tetragonal tungsten monophosphide (space group I4_1md, tetragonal), S_{P} center, 1/18 substitution
functional: revTPSS
N(E) within ~0.4 eV of EF: 0.505 states/eV per atom

trigonal Cd3Mg3Te5S (space group P31m, trigonal)
functional: DFT-PBE
effective mass of electrons: 0.12 m₀

SiGe (space group P1), neutral Si-on-Ge antisite (site 1 of 5), 30-atom cell
functional: B3LYP
remark: doubtful: the step to a band edge, which was taken from another method's bands, may not hold here
calculated maximum gap around the Fermi energy: 1.606 eV
calculated E_gap (HOMO-LUMO): 1.606 eV
experiment: Si0.5Ge0.5 (alloy, amorphous): optical gap 1.43 eV (film, hydrogenated a-Si,Ge:H, about 50 at.% Ge, magnetron sputtered, Tauc plot)

Ga3PAs2 (space group P3m1), (11-20) surface, 3.9 Å film
functional: r2SCAN+D3(BJ)
remark: doubtful: it includes the strain energy of another functional's geometry
surface energy σ: 0.73 J m-2

Ti2VCN2 (space group Immm), (010) surface, 8.3 Å film
functional: DFT-PBEsol
electron work function: 3.42 eV

zinc-blende gallium(III) antimonide
functional: DFT (r2SCAN)
longitudinal acoustic velocity (polycrystalline average): 4.043 km s⁻¹
polycrystalline transverse sound velocity: 2.331 km s⁻¹
Debye temperature ΘD from the average sound velocity: 251.1 K
experiment: longitudinal speed of sound 4.26 km/s (298 K), transverse speed of sound 2.52 km/s, Debye temperature 270 K (zincblende, 80 K, calorimetric, specific heat)

orthorhombic Si2CGe (space group Pmn2_1, orthorhombic), neutral Si_{C} center, 32-atom cell, chemical potentials of the pure elements
functional: DFT-PBE
E_f: 0.33 eV

rhombohedral Al7As4Sb3 (space group R3m, rhombohedral)
functional: DFT-PBE
a: 4.204 angstrom
length of lattice vector c: 72.23 angstrom

cubic SnPdZr (space group F-43m, cubic), neutral O_{i} center, supercell of 24 atoms
functional: DFT (r2SCAN)
max. displacement of host atoms: 0.430 angstrom

zinc-blende aluminium phosphide, Ga_{Al} center, 1/16 substitution
functional: PET-MAD-S 1.6 (machine-learned potential)
energy of substitution: 0.44 eV

tetragonal TiHfSrBaO6 (space group I-4, tetragonal), Ta_{Ti} center, 1/4 substitution
functional: DFT-PBEsol
a: 5.715 angstrom
length of lattice vector c: 8.113 angstrom
doped-site bond distance d_avg, averaged over the 6 nearest neighbours: 1.986 angstrom
change in cell volume per atom: 1.300 %

SnGe, (100) slab, thickness ≈ 11 Å, Si substituted for the outermost Sn
functional: DFT-PBEsol
N(E) within ~0.2 eV of EF: 0.433 states/eV per atom